Calculated properties

When InTiHf3 (space group Imm2, #44) is calculated with r2SCAN, the mean density of states in a window of roughly ±0.2 eV centred on EF is 0.951 states/eV per atom.
We ran PBEsol on Al5InN4As2 (space group R3, #146) and found that its volume per atom is 15.8 Å3/atom.